(100)-oriented tetragonal CaAgAsO4 surface in I-4, 8.4 Å film
functional: DFT-PBEsol
ionization potential (IP): 5.78 eV

hexagonal Mg14MnBi in P-6m2, neutral Mn on the Mg site (Mn_Mg) (next to 1 Bi, 10 Mg and 1 Mn), 32-atom cell
functional: DFT-PBEsol
electronic density of states near the Fermi level (within about 0.4 eV): 0.508 states/eV per atom
spin polarization P close to the Fermi level: -22.76 %
cell spin magnetic moment: 10.32 μ_B
highest spin magnetic moment among all atomic sites: 3.802 μ_B

Ge3N4, (0001)-oriented film, about 8 Å thick, with P for the outermost N
functional: DFT-HSE06
electron affinity (EA): 4.39 eV

trigonal BaBe2ZnB2O6F2 in P-3, neutral Zn on the Be site (Zn_Be), 42-atom cell, from the pure elements
functional: SevenNet-0 (machine-learned potential)
E_f: 3.50 eV